Calculated properties

We ran DFT-r2SCAN on Ba2NdIrO6 in Fm-3m and found that its real part of the dielectric function at 633 nm is 5.2 and its ε″(633 nm) is 0.22.

When La6As2PTe3 in C2/m is calculated with r²SCAN+rVV10, the real part of the dielectric function at 633 nm is 6.9 and the ε″(633 nm) is 1.5.

When BaCu₂Ga in P6₃/mmc is calculated with DFT-r2SCAN, the real part of the dielectric function at 633 nm is -6.1 and the ε″(633 nm) is 14.

When Nb2Ru5GaB2 in P4/mbm is calculated with DFT-r2SCAN, the real part of the dielectric function at 633 nm is 17 and the ε″(633 nm) is 29.